Computed values

| crystal | symmetry | theory | result |
|---|---|---|---|
| barium fluoride BaF₃ | R3̄m, rhombohedral | r²SCAN | compression modulus 69 GPa |
| LaSrON | R3m, rhombohedral | r²SCAN | stiffness matrix element C11 190 GPa; stiffness matrix element C12 71.9 GPa; stiffness matrix element C13 60.5 GPa; stiffness matrix element C33 170 GPa; stiffness matrix element C44 47.3 GPa; stiffness matrix element C14 -9.0 GPa |
| Ag₂PdS₂O₈ | P1̄, triclinic | r²SCAN | ratio of bulk to shear moduli (K/G) 5.09; P-wave velocity VP 3.34 km s⁻¹; shear sound velocity 1.32 km s⁻¹; mean sound speed 1.49 km s⁻¹; ΘD 183 K; minimal lattice thermal conductivity (k_min) 0.57 W m⁻¹ K⁻¹ |
| CsTaMoO6 | Imma | r²SCAN | magnitude of the Ta quadrupole coupling constant 1127 MHz; highest NQR transition frequency for Ta 233 MHz; Mo-site Vzz 5.91 ×10²¹ V/m²; EFG asymmetry parameter η at the Mo site 0.59; magnitude of the Mo quadrupole coupling constant 3.14 MHz; highest NQR transition frequency for Mo 0.890 MHz |
| C15H12N2O2S | P21 | r2SCAN+rVV10 | hole effective mass along b 19 m0 |
| potassium yttrium hafnium sulfide K₃Y₂HfS₆ | C2/m, monoclinic | r²SCAN | reflectance at a wavelength of 450 nm 17 %; reflectance at a wavelength of 550 nm 15 %; reflectance at a wavelength of 633 nm 12 %; reflectance at a wavelength of 650 nm 12 % |
| bismuth zinc titanium oxide Bi₂ZnTiO₆ | I4mm, tetragonal | r²SCAN | ΔHf -1.94 eV atom⁻¹ |
| Sc₃NiGa₂Al₃ intermetallic | P6̄2m, hexagonal | r²SCAN | ΔHf -0.74 eV atom⁻¹ |